Calculated properties

crystal	symmetry	system	theory	result	lab value
TaNbSn	I4mm	-	DFT-PBEsol	V/N 18.7 Å³ per atom	-
Ba2SrSeO6	Fm-3m	-	evGW0@PBEsol	calculated smallest direct gap 5.118 eV	-
NaZnCdGaO4	I-4	-	MACE-MPA-0 (machine-learned potential)	Voigt–Reuss–Hill shear modulus 31.35 GPa; VRH-averaged elastic modulus E 84.66 GPa; highest Γ-point phonon frequency of the simulation cell 594.6 cm^-1; mixing enthalpy with respect to I-42m NaCd2GaO4 and I-42m NaZn2GaO4 -5.31 meV/atom; ν_H 0.350; longitudinal wave velocity of the polycrystalline aggregate 5.231 km/s	-
TiV2CN2	P-3m1	-	HSEsol	V/N 8.7 Å³ per atom	-
CdSO4	Cmcm	-	DFT-PBEsol	formation enthalpy -1.43 eV atom⁻¹	CdSO4 (Pmn21): formation enthalpy = -935 kJ/mol (298 K)
CsOsF6	R-3	+1.5% uniaxial strain parallel to [1-100]	DFT-r2SCAN	largest local spin magnetic moment μ_spin 1.675 μ_B; strain energy per atom 0.311 meV/atom; uniaxial stress (tension positive) 0.360 GPa	-
Ge2In2Te5	P-3m1	-	DFT (LDA)	formation enthalpy -0.19 eV atom⁻¹	-
TiNi2P2	I4/mmm	-	PET-OMat-S (machine-learned potential)	formation enthalpy -0.71 eV atom⁻¹	-
Sr2HfO4	Pbam	(001) in-plane biaxial strain of +3%	vdW-DF3-opt1	V/N 15.3 Å³ per atom	-
SrMgCu	P4/nmm	-	DFT-HSE06	V/N 27.4 Å³ per atom	-
Ta4Co3	P6/mmm	-	DFT-r2SCAN	cell length a 4.865 Å; unit-cell parameter c 4.906 Å; density 14.87 g/cc; mean distance to the closest neighbouring atom 2.540 Å	-
MgZn5Se6	Cm	-	DFT-PBEsol	mean high-frequency relative permittivity 6.866; n_∞ (orientational average) 2.620	-